First-principles data

Si–H bond cleavage by water, assisted by aqueous H3PO4, in Si(SiH3)F2-H (a cluster model of Si), 3 further explicit waters, etchant at 1 mol/L, associative path | r2SCAN-D4/SMD//B3LYP-D4 (remark: this method missed its lab check) | Δ‡G at 25 °C (greatest increase from the reactants or any preceding local minimum): 45.4 kJ mol⁻¹ | log10 of the Eyring rate constant per bond (s⁻¹) at 25 °C and 1 M etchant: 4.8
water-induced Ge–Si bond scission in aqueous GeH2(SiH3)-SiH3 (a molecular model of SiGe), 2 further explicit waters, in pure water, an alternative to the lowest path found, direct path with no adduct | DLPNO-CCSD(T)/CBS//B3LYP-D4 plus ωB97M-V/SMD solvation (remark: this method missed its lab check; ωB97M-V's barriers for Ge and SiGe are far above those from measured etch rates) | Δ‡G at 25 °C (greatest increase from the reactants or any preceding local minimum): 230.9 kJ mol⁻¹
the aqueous cleavage of the Si-Si bond of Si(OSiH3)2(SiH3)-SiH3 (a cluster model of silicon under its native oxide) by F⁻, 3 further explicit waters, etchant at 1 mol/L, an alternative to the lowest path found, associative path | LC-ωPBE-D3(BJ)/SMD//B3LYP-D4 (remark: this method missed its lab check; rough, as a constrained structure stands in for a saddle) | Δ‡G at 25 °C (greatest increase from the reactants or any preceding local minimum): 76.2 kJ mol⁻¹
the aqueous cleavage of the In-O bond of In(OH)2(H2O)-OIn(OH)2(H2O) (a cluster model of In2O3) by H2O2 (keeping its O-O bond), 3 further explicit waters, etchant at 1 mol/L, a path on which the metal first binds the new group | ωB97M-V/SMD//B3LYP-D4 (remark: this method missed its lab check; the metal has fewer neighbors than in many solids, so may react far more easily than its film; the metal may hold too few waters; ωB97M-V's barriers on metals are below measured ones; forms with a further bridge, which can be much lower, were left out) | Δ‡G at 25 °C (greatest increase from the reactants or any preceding local minimum): 38.4 kJ mol⁻¹ | log10 of the Eyring rate constant per bond (s⁻¹) at 25 °C and 1 M etchant: 6.1
the aqueous cleavage of the Si-N bond of Si(CH3)(OH)2-NHSiH3 (a cluster model of SiCN) by H2F3⁻, 3 further explicit waters, etchant at 1 mol/L, associative path | LC-ωPBE-D3(BJ)/SMD//B3LYP-D4 (remark: this method missed its lab check; ωB97M-V's Si-N barriers are far below those from measured etch rates) | Δ‡G at 25 °C (greatest increase from the reactants or any preceding local minimum): 59.1 kJ mol⁻¹ | log10 of the Eyring rate constant per bond (s⁻¹) at 25 °C and 1 M etchant: 2.4
the aqueous cleavage of the Si-O bond of Si(OH)3-OSi(OH)2F (a cluster model of SiO2) by HF2⁻, 3 further explicit waters, etchant at 1 mol/L, an alternative to the lowest path found, associative path | ωB97M-V/SMD//B3LYP-D4 (remark: this method missed its lab check) | Δ‡G at 25 °C (greatest increase from the reactants or any preceding local minimum): 46.2 kJ mol⁻¹
breaking of the Si-N bond by H2PO4⁻(aq) in SiN_x modeled as the cluster Si(OH)3-NHSi(OH)3, 3 further explicit waters, etchant at 1 mol/L, associative path | ωB97M-V/SMD//B3LYP-D4 (remark: this method missed its lab check; ωB97M-V's Si-N barriers are far below those from measured etch rates) | Δ‡G at 25 °C (greatest increase from the reactants or any preceding local minimum): 59.5 kJ mol⁻¹ | log10 of the Eyring rate constant per bond (s⁻¹) at 25 °C and 1 M etchant: 2.4 | log_10 of the second-order transition-state theory rate constant per bond in M⁻¹ s⁻¹ (25 °C, dilute limit): 4.4
the aqueous cleavage of the Sn-O bond of Sn(OH)3-OSn(OH)2CH3 (a cluster model of a tin-oxo resist) by OH⁻, 3 further explicit waters, etchant at 1 mol/L, hydrolysis | LC-ωPBE-D3(BJ)/SMD//B3LYP-D4 (remark: this method missed its lab check; the metal has fewer neighbors than in many solids, so may react far more easily than its film; the metal may hold too few waters; ωB97M-V's barriers on metals are below measured ones; forms with a further bridge, which can be much lower, were left out) | Δ‡G at 25 °C (greatest increase from the reactants or any preceding local minimum): 36.1 kJ mol⁻¹ | log10 of the Eyring rate constant per bond (s⁻¹) at 25 °C and 1 M etchant: 6.5
the aqueous cleavage of the Si-O bond of Si(OH)3-OH by water (helped by F⁻), 3 further explicit waters, etchant at 1 mol/L, associative path | PBE0-D3(BJ)/SMD//B3LYP-D4 (remark: this method missed its lab check) | Δ‡G at 25 °C (greatest increase from the reactants or any preceding local minimum): 79.1 kJ mol⁻¹ | log10 of the Eyring rate constant per bond (s⁻¹) at 25 °C and 1 M etchant: -1.1
hydrolysis of the Si-P bond of Si(OH)3-PH2 (a cluster model of phosphorus-doped silicon) in aqueous solution, 3 further explicit waters, in pure water, an alternative to the lowest path found, direct path with no adduct | PBE0-D3(BJ)/SMD//B3LYP-D4 (remark: this method missed its lab check) | Δ‡G at 25 °C (greatest increase from the reactants or any preceding local minimum): 93.0 kJ mol⁻¹
aqueous cleavage of the Si-P bond of SiH2(OH)-PH2 (a cluster model of phosphorus-doped silicon) by water (helped by H3PO4), 3 further explicit waters, etchant at 1 mol/L, associative path | ωB97M-V/SMD//B3LYP-D4 (remark: this method missed its lab check) | Δ‡G at 25 °C (greatest increase from the reactants or any preceding local minimum): 79.8 kJ mol⁻¹ | log10 of the Eyring rate constant per bond (s⁻¹) at 25 °C and 1 M etchant: -1.2 | log_10 of the second-order transition-state theory rate constant per bond in M⁻¹ s⁻¹ (25 °C, dilute limit): -1.2
cleavage of the Si–O bond by aqueous H2F3⁻ in the Si(OH)F2-OSi(OH)3 cluster model of SiO2, 3 further explicit waters, etchant at 1 mol/L, an alternative to the lowest path found, associative path | LC-ωPBE-D3(BJ)/SMD//B3LYP-D4 (remark: this method missed its lab check) | Δ‡G at 25 °C (greatest increase from the reactants or any preceding local minimum): 31.7 kJ mol⁻¹
cleavage of the Sn-O bond of a Sn(CH3)2(OH)-OSn(OH)2CH3 model cluster (tin-oxo resist) by the anion HF2⁻ in water, 3 further explicit waters, etchant at 1 mol/L, a path on which the metal first binds the new group | LC-ωPBE-D3(BJ)/SMD//B3LYP-D4 (remark: this method missed its lab check; the metal has fewer neighbors than in many solids, so may react far more easily than its film; the metal may hold too few waters; ωB97M-V's barriers on metals are below measured ones; forms with a further bridge, which can be much lower, were left out) | Δ‡G at 25 °C (greatest increase from the reactants or any preceding local minimum): 41.4 kJ mol⁻¹ | log10 of the Eyring rate constant per bond (s⁻¹) at 25 °C and 1 M etchant: 5.5
aqueous cleavage of the Si-O bond of Si(OH)-O at a corner of the cube Si8O12, whose other corners bear H (a cluster model of SiO2) by water (helped by H3PO4), 3 further explicit waters, etchant at 1 mol/L, a second alternative to the lowest path found, associative path | PBE0-D3(BJ)/SMD//B3LYP-D4 (remark: this method missed its lab check) | Δ‡G at 25 °C (greatest increase from the reactants or any preceding local minimum): 103.0 kJ mol⁻¹
water-induced Si–O bond scission in aqueous Si(OSiH3)F2-OSiH3 (a molecular model of SiO2), 6 further explicit waters, in pure water, an alternative to the lowest path found, associative path | PBE0-D3(BJ)/SMD//B3LYP-D4 (remark: this method missed its lab check) | Δ‡G at 25 °C (greatest increase from the reactants or any preceding local minimum): 46.7 kJ mol⁻¹
aqueous Si(OSiH3)2(OH)-OSiH3 + H3PO4 + H3O⁺ reaction (Si–O cleavage, SiO2 cluster model), 3 further explicit waters, etchant at 1 mol/L, its parts already together, an alternative to the lowest path found, associative path | LC-ωPBE-D3(BJ)/SMD//B3LYP-D4 (remark: this method missed its lab check) | Δ‡G at 25 °C (greatest increase from the reactants or any preceding local minimum): 73.1 kJ mol⁻¹